RPBE on r2SCAN geometries run on In interstitial in a-Ru50Ti50, atom relaxed after insertion at the largest voids, unweighted mean over sites (remark: not checked against measurements; a learned potential made the glass; some hops end in hardly any well) finished: solution energy at the easiest hop's saddle (against bulk In) = 1.37 eV
HISS run on hydrogen interstitial defect in a-Sn-Zn-O, Sn/Zn = 1/2, model 1 (154 atoms/cell) (remark: a learned potential made the glass; the activation energy is too high, to judge by measurements on In-Ga-Zn oxides) finished: long-range migration barrier from the deepest site (charge +1) = 1.64 eV
B2GP-PLYP-D3(BJ)//ωB97X-D3(BJ) run on gas-phase dissociative electron attachment e⁻ + Zr(SiMe3)(OMe)3 → Zr(SiMe3)(OMe)2 + OCH3⁻ (remark: not checked against measurements) finished: thermochemical threshold energy at 0 K = 3.82 eV
PBEsol ΔSCF on r2SCAN+rVV10 geometries run on adsorbate-free Ti (0001) facet, C atom (in C3H7Si; bonded to 3 H and Si) of reacted SiMe3Cl (split into C3H7Si (on Ti), 2 × H (on Ti) and Cl (on Ti)), coverage = 0.84/nm2 (remark: not checked against measurements; other products may be lower) finished: core-level C 1s binding-energy shift (relative to C bonded to 3 H and Si in gaseous SiMe3Cl, after adding the adsorbate-free surface's work function) = -1.26 eV
rev-vdW-DF2 run on Q³ α-cristobalite SiO2(101) surface (4.9 SiOH nm⁻²), band of the C-H stretch of CH2 bonded to C and N (mixed with the antisymmetric C-H stretch of CH2 bonded to two C; the highest in wavenumber of 3 such; one mode per cell) at the reacting site after the step O-H* + SiMe3(NC4H8) → O-SiMe2(NC4H8)* + CH4, cell area 1.6 nm² (remark: such values missed their lab check in r2SCAN+rVV10; the product may have lower forms) finished: harmonic wavenumber = 3034 cm-1
LDA run on α-In2Se3-type monolayer of GaInS3 (S-Ga-S-In-S from the bottom), reversed form, fourfold metal above, in the cell of the polar form with fourfold metal below (remark: not checked against measurements) finished: valence band maximum relative to the vacuum above = -5.831 eV, conduction band minimum relative to the vacuum above = -4.262 eV
DD-r2SCAN + one-dimensional multiphonon theory with HSE06 coupling run on anatase TiO2 (I41/amd), Al on Ti's site, net spin 1 μB at charge 0 and 0 μB at charge -1 (remark: the same atoms are lower as another defect; the host also self-traps holes; from an extrapolated curve; near or past the s-wave limit, so it only shows fast capture; such values missed their lab check badly, and real capture can be far faster) finished: direct multiphonon capture cross-section at 300 K (hole capture at charge -1) = 6.4e-14 cm²
ωB97M-V//ωB97X-D3(BJ) run on the product complex of the gas-phase silylation Ni(CH2CHCH2)Cp + Si2Cl6 → Ni(SiCl3)Cp + SiCl3CH2CHCH2, singlet (remark: not checked against measurements) finished: enthalpy at 298 K relative to the separated reactants = -126.9 kJ/mol